Calculated properties

HSE06+SOC gives electron carriers in erniggliite (As₂S₆SnTl₂) a Seebeck coefficient α for a doping density of 1e+18/cm³ at 600 K of -456 μV/K, a Seebeck coefficient α for a doping density of 1e+19/cm³ at 600 K of -263 μV/K and a Seebeck coefficient α for a doping density of 1e+20/cm³ at 600 K of -106 μV/K.